DFT results

When the gas-phase reaction BiH2Et → BiH3 + C2H4 is calculated with r2SCAN-D4//PBE0-D3(BJ) (remark: not checked against measurements), the ΔH_298K for the reaction is 105.0 kJ/mol. We ran RPBE//rev-vdW-DF2 on scission of surface-bound CHNH into surface-bound CH and NH on Mo(110) (remark: not checked against measurements) and found that its reaction energy at infinite separation of the adsorbed species is -1.11 eV. When an O atom (bonded to 2 Ga and 1 Zn; 2.70 Å from the defect) at interstitial H (charge -1; as H on metal; nearest metals Ga at 1.6 Å, Zn at 2.0 Å, Ga at 2.6 Å, Ga at 2.9 Å and Ga at 3.0 Å) in amorphous indium gallium zinc oxide with an atomic ratio of In:Ga:Zn = 1:3:2 is calculated with DFT (r2SCAN) (remark: such values missed their lab check; a learned potential made the glass; usually not the lowest form at this charge), the oxygen-17 quadrupolar coupling C_Q is 3.73 MHz and the asymmetry parameter of the nuclear quadrupole interaction is 0.65. We ran DFT (r2SCAN) on sulfur substituted for titanium at the (113) twin boundary in C54-structured TiSi2 (0.72 nm² of boundary area per solute atom, cell axes in order of increasing length a, b, c) (remark: not checked against measurements; the fracture surfaces are metastable) and found that its change in ideal work of separation per segregant atom, Rice-Wang thermodynamic model, segregant at its most favourable site on either fracture surface (negative if embrittling) is -2.55 eV, its segregation-induced change in ideal work of fracture per unit area, solute at its most stable site on either fracture surface is -0.57 J/m² and its E_seg^FS (substitutional in bulk TiSi2 → lowest-energy site on either fracture surface, negative = bound) is -4.84 eV.